| Crystal | Symmetry | Case | Functional | Remark | Result |
|---|---|---|---|---|---|
| amorphous Al2O3 on amorphous InGaZnO4 | - | Al atom (bonded to 4 O at 1.74 to 1.79 Å; 2.2 Å from the defect's centre; 0.1 Å into the amorphous InGaZnO4 from the interface) at an O vacancy (charge 0; 0.2 Å into the amorphous InGaZnO4 from the interface) in a stack | HSE06 | one small model of the interface | intrinsic-atomic-orbital (IAO) charge of Al (ground state) 1.24 e |
| a single In adatom on bare AlN(10-10) | - | - | r2SCAN+rVV10 | - | distance to the nearest N atom (at the easiest hop's saddle) 2.28 Å; height above the clean surface's outermost atom (at the easiest hop's saddle) 2.15 Å; Bader charge (at the easiest hop's saddle) 0.30 e; magnitude of its Hirshfeld spin moment (at the easiest hop's saddle) 0.34 μB |
| clean monoclinic ZrO2(001) surface | - | etch step CF4(g) → CF3 (on 1 O and 1 Zr) + F (on 2 Zr) (CF4 breaking its C-F bond), 1.07 nm² supercell | HSE06-D3(BJ)//r2SCAN+rVV10 | not checked against measurements; the surface is metastable, as it has a lower form | activation barrier (from the adsorbed state) 1.90 eV; transition-state energy (relative to the separated reactants) 1.65 eV; reverse barrier 4.67 eV; overall barrier (largest rise from any state to a later one) 1.90 eV |
| polar orthorhombic (Pca21) Hf0.5Zr0.5O2 with Sr on 3.12% of the cation sites and compensating vacancies on 1.56% of the O sites | - | clamped to the polar phase's (001) plane at 0% biaxial strain, in its own lowest orientation, one quasi-random Zr16Hf15SrO63 cell | r2SCAN+rVV10 | - | mean Bader charge of Sr 1.59 e; mean Bader charge of Hf 2.73 e; mean Bader charge of Zr 2.69 e; mean Bader charge of O -1.36 e |
| bare TiC(100) surface | - | ordered monolayer of the amine C4H11N (R-NH2 → RNH2*, R = butyl) | rev-vdW-DF2 | not checked against measurements; a small difference, which magnifies errors | reaction energy per added molecule (on going from 3.57 to 4.29 per nm², negative if favourable) -0.8 eV; reaction energy per added molecule (on going from 4.29 to 5.36 per nm², negative if favourable) -0.9 eV |
| α-Al2O3 | R-3c | C on O's site next to Zn on Al's site, charge +1, atom: O with 1 C at 1.57 Å, 2 Al at 1.84 to 1.94 Å and 1 Zn at 2.23 Å, 1.6 Å from the defect | PBEsol ΔSCF on r2SCAN geometries | such values missed their lab check | core-level O 1s binding-energy shift (relative to the perfect crystal) 1.35 eV |
| gaseous SnH3 | - | name: tin trihydride | binary-encounter-Bethe (BEB) theory on G0W0 levels//ωB97X-D3(BJ) | not checked against measurements | total electron-impact ionization cross section at 10 eV 0.271 Å²; total electron-impact ionization cross section at 12 eV 0.639 Å²; total electron-impact ionization cross section at 15 eV 1.81 Å²; total electron-impact ionization cross section at 20 eV 3.43 Å²; total electron-impact ionization cross section at 30 eV 5.21 Å²; total electron-impact ionization cross section at 50 eV 5.97 Å² |
| p(2×2)-reconstructed Ge(100) slab (initially adsorbate-free, tilted dimers) with F added at a surface density of 3.1 nm⁻² | - | recoil ejection of GeF from the surface, COM kick to GeF along the outward normal, E_recoil = 5.666 eV, 3 Ge-Ge bonds to slab, group's Ge at depth 1.67 Å from topmost atom, A_cell = 1.28 nm², T = 0 K, one run | r2SCAN molecular dynamics | - | gain in potential energy (at 15.83 fs) 0.76 eV; gain in potential energy (at 33.5 fs) 2.21 eV; gain in potential energy (at 53.11 fs) 2.94 eV; gain in potential energy (at 76 fs) 3.32 eV; gain in potential energy (at 105.42 fs) 3.72 eV; gain in potential energy (at 134.84 fs) 4.03 eV |
| reduced-density amorphous InGaZnO4 (ρ = 5.24 g cm⁻³) | - | O vacancy holding one H (charge 0; as H on metal; the missing O was bonded to 2 Ga and 1 Zn; nearest metals Ga at 2.1 Å, Ga at 2.5 Å, Zn at 2.7 Å, Ga at 3.4 Å and In at 3.4 Å) | r²SCAN | not checked against measurements; a learned potential made the glass; this form is never the stable one in HSE06 | standard deviation of the whole ESR pattern from In, Ga and H hyperfine splittings 134.3 mT; standard deviation of the whole ESR pattern from In, Ga and H hyperfine splittings (without the nucleus that adds most) 13.2 mT; participation ratio of the spin (as a share of a cell of about 170 atoms) 0.021 |
| an As dangling bond (backed by two Ga and one As) near the interface of Al2O3 on As-terminated GaAs(001) | - | 1.6 Å into the GaAs from interface 2, the lower As-terminated (001) face of GaAs against Al2O3, total charge 0, reaction: As-H + H′2 → As-H′ + HH′ | HSE06 | one path at one site in one model; an end point may not be fully relaxed; more than one step, with one saddle converged; the path dips below its start; not checked against measurements | forward barrier 0.83 eV |
| amorphous In-Ga-Zn oxide (In:Ga:Zn = 2:3:1) | - | Ga atom (bonded to 4 O; 2.65 Å from the defect) at an O vacancy (charge +2; the missing O was bonded to 2 In, 1 Ga and 1 Zn; nearest metals In at 2.0 Å, Zn at 2.0 Å, In at 2.4 Å, Ga at 2.6 Å and Ga at 3.6 Å) | r²SCAN | such values missed their lab check; a learned potential made the glass | quadrupole coupling C_Q of ⁷¹Ga 12.9 MHz; field-gradient asymmetry η 0.23 |
| substitutional Zn on an Al site near the amorphous Al2O3/amorphous In3GaZn2O8 interface | - | 1.2 Å into the amorphous Al2O3 from interface 2, at a site bonded to 4 O, Fermi level at the VBM of amorphous In3GaZn2O8, against hcp Zn and fcc Al | r²SCAN | one site in one model; not checked against measurements | formation energy (charge -1) 5.75 eV |